First-principles data

* non-crystalline SiC hydrogenated to 42 at.% H (cell formula Si40C44H60), reaction Si-Si + H2O → Si-OH + H-Si of one molecule with one Si-Si bond, at one 2.4 Å bond picked as typical, with the attacked Si bonded to 1 H, 1 C and 2 Si, and the leaving Si to 3 C and 1 Si at angles of 89°, 111° and 119° to the bond, at the transition state: r2SCAN+rVV10 (remark: the glass is a bond-switching model) partial charge of the attacked silicon from Bader analysis 1.56 e, Bader charge q(Si) of the leaving atom 1.80 e, Bader charge on the O atom of the molecule -1.42 e, Bader charge on the transferred H atom 0.59 e